Calculated properties

r²SCAN+rVV10 predicts that a gain peak (mostly the antisymmetric N-C stretch of CH3 bonded to N) in the infrared difference spectrum (after less before, reacting groups only, field normal to the surface, 20 cm-1 line width) of the step Zr-O-H* + Hf(NMe2)4 → Zr-O-Hf(NMe2)3* + HNMe2 (earlier: ZrCl4 binds at O-H and loses Cl as HCl, then H2O replaces the grafted group's Cl with OH, releasing HCl (three times)) on (101) surface of α-cristobalite SiO<sub>2</sub> with 4.9 Q³ silanols/nm² (in-plane cell area of 1.6 nm²) (remark: not checked against measurements; the product may have lower forms) has an IR intensity gain per cell, expressed as a single line of equal peak height of 15 km/mol.
r²SCAN+rVV10 gives a gain peak (mostly the umbrella of CH3 bonded to C) in the infrared difference spectrum (after less before, reacting groups only, field normal to the surface, 20 cm-1 line width) of the step Cu(acac)2 → Cu(acac)* + acac* on bare Ru(0001) (1.0 nm² cell) (remark: not checked against measurements; the product may have lower forms) an IR intensity gain per cell, expressed as a single line of equal peak height of 10 km/mol.